Simulation summary

When InGa$_{2}$AlP$_{4}$ (No. 115) is calculated with DFT-PBEsol, the formation energy per atom is -0.38 eV atom⁻¹.
When ThAsTe (No. 129) is calculated with DFT-PBEsol, the elastic tensor component C$_{33}$ is 120.6 GPa, the elastic tensor component C$_{44}$ is 44.24 GPa, the Poisson's ratio (Hill) is 0.297, the speed of sound (longitudinal, polycrystalline) is 3.874 km/s, the aggregate shear-wave velocity V$_{S}$ is 2.082 km/s and the elastic-constant Debye temperature T$_{D}$ is 232.2 K.